First-principles data

Q: What does HSE06 give for the (110) surface of ZnAl3 (P4/mmm) (10.0 Å film) (remark: doubtful)?
A: The density of states within about 0.2 eV of the Fermi energy is 0.280 states/eV per atom.

Q: What does r2SCAN give for Mo3N4Ta2W (P4mm)?
A: The lattice parameter a is 3.015 Å and the unit cell dimension c is 12.57 Å.

Task: estimate the PBEsol result for the (010) surface of ZnSnPSb (Cc) (4.2 Å film).
Answer: ionization potential 4.93 eV

Q: What does LDA give for a (100)-oriented surface of Ag2Bi2Sr (P4/nmm) (7.1 Å thick layer)?
A: The E_vac − E_F is 4.03 eV.

Q: What does r2SCAN give for a neutral Ir-on-In antisite in La3IrIn3Sn2 (P31m) (27-atom cell)?
A: The average nearest-neighbor outward relaxation at the defect site is -0.065 Å and the largest displacement of a host atom is 0.264 Å.

Task: estimate the PBEsol result for a neutral Se-on-Br antisite (site 1 of 2) in Tl2SeBr6 (I4/m) (36-atom cell).
Answer: net spin magnetization integrated over the cell 1 μB and largest atomic spin magnetic moment 0.390 μB

Task: estimate the HSE06 result for Be_{Ga} (site 2 of 3) in As5Ga5InP (P2) (1 out of 10) (remark: doubtful: it includes the strain energy of another functional's geometry).
Answer: substitution energy E_sub 1.07 eV

Q: What does PBEsol give for the (100) surface of RbO4Br (Pnma) (9.4 Å film)?
A: The ionization potential is 7.18 eV.

Task: estimate the MS0 result for Rb4SSe (P4/mmm) (remark: doubtful: it includes the strain energy of another functional's geometry).
Answer: formation enthalpy -1.17 eV per atom

Task: estimate the r2SCAN result for a (001)-oriented surface of BBaPd4 (Pnma) (17.9 Å thick layer).
Answer: E_vac − E_F 2.86 eV

Q: What does MS0 give for a (010) thin film of AgIn5 (thickness t ≈ 13 Å) (remark: doubtful)?
A: The density of states within about 0.2 eV of the Fermi energy is 0.411 states/eV per atom.

Q: What does HSE06 give for Mo_{Ta} in SiTaW (Pnma) (1 out of 8) (remark: doubtful: the cell isn't fully relaxed)?
A: The density of states within about 0.4 eV of the Fermi energy is 0.466 states/eV per atom.

Q: What does r2SCAN give for Ag2S2ScSe4Sr2Y (C2/m)?
A: The hole effective mass (harmonic mean over directions) is 0.451 m₀, the G_Hill is 29.32 GPa, the Hill-averaged Young's modulus is 74.71 GPa, the mixing enthalpy with respect to Cmcm SrYAgSSe2 and Cmcm SrScAgSSe2 is 1.555 meV atom⁻¹, the ν_VRH is 0.274 and the v_L (polycrystal) is 4.239 km/s.

Task: estimate the LDA result for Cr_{Sc}⁰ in CCr2Sc2Si2 (C2/m) (supercell of 28 atoms) (remark: doubtful: the run may have ended in a false, metastable or unconverged electronic or spin state).
Answer: density of states within about 0.4 eV of the Fermi energy 0.665 states/eV per atom, net spin magnetization integrated over the cell 0.000 μB and largest atomic spin magnetic moment 0.000 μB

Q: What does TM give for V_{Sn}⁰ (14-fold site) in martensitic Co2NbSn (supercell of 32 atoms)?
A: The density of states within about 0.4 eV of the Fermi energy is 0.620 states/eV per atom, the spin polarisation of the electronic states near the Fermi level is -5.35 %, the net spin magnetization integrated over the cell is 9.984 μB and the largest atomic spin magnetic moment is 1.111 μB.

Task: estimate the v2-sregTM result for Cd2Cu4S2Se6SiSn (Cm).
Answer: calculated E_gap 0.30 eV